Calculated properties

| compound | space group | case | functional | remark | result | observed |
|---|---|---|---|---|---|---|
| CdGaSbSe | R3m | - | r2SCAN+rVV10 | - | enthalpy of formation -0.45 eV/atom | - |
| Ni₉Mn₂W | No. 123 | - | r2SCAN+DMFT at 600 K with a fixed double counting, paramagnetic, with an assumed rate for phonons | - | electrical resistivity at 600 K from dynamical mean-field theory 145 μΩ·cm; thermoelectric power calculated within DMFT at 600 K 19.7 μV K⁻¹ | - |
| Ni3PdSi4 | P21/m | - | r²SCAN | - | atomic volume 12.6 Å³ per atom | - |
| tetragonal InAgSe₂ | - | - | QSGW | - | computed electronic band gap 1.38 eV | band gap = 1.24 eV (chalcopyrite, 300 K) |
| Ba₃As₂P(101̄1) slab | No. 189 | - | r2SCAN+rVV10 | - | surface energy per unit area 0.72 J/m2 | - |
| InMg₂CuSe₄ | No. 121 | - | perturbation theory for the dielectric response (r2SCAN) | - | ε∞ (polaron model input) 6.37 | - |
| Al₈Co₅ | No. 217 | - | r²SCAN | - | bulk elastic modulus 150 GPa | - |
| Bi₄In₄K₃ | No. 12 | - | PBEsol | - | square-wire resistivity ρ (w = 8 nm, T = 300 K) 151.2 μΩ·cm | - |
| SnTi₃N | No. 63 | - | r²SCAN | - | plasma frequency anisotropy ωp,mid/ωp,max along the principal axes 0.54; α_sol (flat surface) 46 %; luminous transmittance in daylight (200 nm film) 0.00 %; −ε1/ε2 at 555 nm 0.00; optical reflectance for 555 nm light 46 %; absolute reflectance anisotropy between polarizations at 555 nm 2 points | - |
| SnHgTl₂Te₄ | No. 121 | - | r²SCAN | - | enthalpy of formation -0.30 eV/atom | - |
| Pd₆TaHf | No. 123 | - | r2SCAN, with independent particles | - | k (film, λ = 365 nm) 3.53; thin-film refractive index (n) at λ = 365 nm 3.76 | - |
| LaTa7O19 | P-6c2 | - | HSE06 | - | atomic volume 12.5 Å³ per atom | - |
| BaCs₄I₅ | No. 87 | - | r²SCAN | - | G 4 GPa; Young modulus 11 GPa | - |
| SbSiTe₃ | No. 148 | temperature: 300, bands: hse06, carriers: electrons, doping: 19 | perturbation theory (r2SCAN) | - | ε∞ (AMSET input) 15.6 | - |
| tetragonal InTlTe₂ | - | - | r2SCAN+rVV10 | - | enthalpy of formation -0.48 eV/atom | - |
| Bi2Fe4O9 | Pbam | temperature: 300, grain: 50, mass of: Bi, mass: 55.9 | Boltzmann equation in r2SCAN+U, with Bi's mass set to 55.9 | without scattering by spins | orientation-averaged phonon thermal conductivity at 300 K from the Boltzmann transport equation using r²SCAN+U and a modified mass for one element 4.02 W/m·K; mean lattice thermal conductivity κl at 300 K with all elements monoisotopic and one assigned a different mass (Boltzmann transport, r2SCAN with a Hubbard U) 4.04 W/m·K; orientation-averaged lattice thermal conductivity κ_lat with boundary scattering in 50 nm grains and a modified mass for one element (r²SCAN+U, BTE, T = 300 K) 2.39 W/m·K | - |
| ZrZn₂O₄(100) slab | No. 12 | - | r²SCAN | - | surface energy per unit area 0.59 J/m2 | - |
| Ba4Hf3TiO12 | P4/mmm | - | r²SCAN | - | enthalpy of formation -3.58 eV/atom | - |
| Y2Zn2Te | P-6m2 | - | r2SCAN+rVV10 | - | atomic volume 24.1 Å³ per atom | - |
| TiTa4W3 | R3m | - | r²SCAN | - | atomic volume 16.9 Å³ per atom | - |
| BaAs2O6 | P-31m | - | r²SCAN | - | atomic volume 13.6 Å³ per atom | - |
| hexagonal GaYO₃ | No. 185 | - | Boltzmann equation in r2SCAN | - | r2SCAN BTE coherent share of κ_lat at 300 K 6.83 %; highest-to-lowest directional ratio of lattice thermal conductivity κl at 300 K obtained by solving the BTE with r2SCAN force constants 1.54; lattice thermal conductivity along the least conductive direction at 300 K (BTE, r2SCAN) 9.55 W/m·K; mean relative phonon linewidth at 300 K (BTE, r2SCAN) 2.78 %; average lattice thermal conductivity at 300 K (r2SCAN) 11.27 W/m·K | - |
| BeK₂F₄ | No. 62 | - | the Bethe-Salpeter equation for an X-ray absorption spectrum (on r2SCAN's bands) | - | BSE-calculated cross-section σ at the first peak of the beryllium K-edge NEXAFS spectrum 9.80 Mb | - |
| Bi4GeS4 | P-3m1 | - | r2SCAN+D4 | only rough, in a semimetal | plasma frequency anisotropy ωp,mid/ωp,max along the principal axes 1 | - |
| Ta2Au | Fmmm | - | r²SCAN | - | atomic volume 17.6 Å³ per atom | - |
| CsLaTe2 | R-3m | - | strained cells' levels (r2SCAN, without spin-orbit coupling) | - | DP constant for holes 2.2 eV | - |
| Be₂Si₂As₃P | No. 5 | - | HSE06 | - | computed minimum direct energy gap 1.67 eV | - |
| ZnGeP₂O₈ | No. 154 | - | r2SCAN+rVV10 | - | crystallographic density Dx 3.65 g/cm^3; energy above the lowest-energy combination of other phases 53 meV per atom; cohesive energy of the solid 5.11 eV/atom | - |
| HfGe2O6 | P-31m | - | r2SCAN+rVV10 | - | atomic volume 10.3 Å³ per atom | - |
| Al₄SmSr | No. 216 | - | r²SCAN | 4f moments left out | net magnetic moment μ 0.00 μB per atom | - |
| Ga₄Mg₄Sm₃(011) slab | No. 71 | - | r²SCAN | - | surface energy per unit area 1.18 J/m2 | - |
| willemite-type Zn₂GeO₄(213̄1) slab | - | - | r²SCAN | - | ionization potential 6.79 eV | - |